First-principles data

According to HSE06, P on In's site near the interface of pseudomorphic In0.5Ga0.5As on InP(001) (6.8 Å into the InP from interface 1, at a site bonded to 4 P) (remark: one site in one model; one charge is only metastable; this method missed its lab check) has a defect transition level (+1/0) above EV of In₀.₅Ga₀.₅As of 0.59 eV, an EC − Et (+1/0, In₀.₅Ga₀.₅As) of -0.07 eV, a defect transition level (+1/0) above EV of InP of 1.05 eV, an EC − Et (+1/0, InP) of 0.27 eV, a defect transition level (0/-1) above EV of In₀.₅Ga₀.₅As of 1.27 eV and an EC − Et (0/-1, In₀.₅Ga₀.₅As) of -0.75 eV.
According to HISS, the arsenic-vacancy–hydrogen complex near the interface of Al₂O₃-capped cation-terminated In₀.₅Ga₀.₅As(001) (2.0 Å inside In₀.₅Ga₀.₅As from interface 1, the cation-terminated top In₀.₅Ga₀.₅As (001) surface capped by Al₂O₃) (remark: one site in one model; a metastable level in HSE06; the passivant doesn't stay bonded at the defect; includes a wider rearrangement of the stack; its depth differs with its charge; the same calculation in HSE06 missed its lab check) has a defect transition level (+2/+1) above EV of In₀.₅Ga₀.₅As of 0.67 eV and a defect transition level (+1/0) above EV of In₀.₅Ga₀.₅As of 0.03 eV.
According to HISS, a missing arsenic atom near the interface of In₀.₅Al₀.₅As coherently grown on In₀.₅Ga₀.₅As(001) (distance into In₀.₅Ga₀.₅As from interface 1: 6.6 Å, first coordination shell of 2 Ga and 2 In) (remark: one site in one model; one charge is only metastable; the defect moves or rebonds away from this site; not converged with the cell's size; the same calculation in HSE06 missed its lab check) has a defect transition level (-1/-3) above EV of In₀.₅Ga₀.₅As of 1.28 eV and a defect transition level (-2/-3) above EV of In₀.₅Ga₀.₅As of 1.15 eV.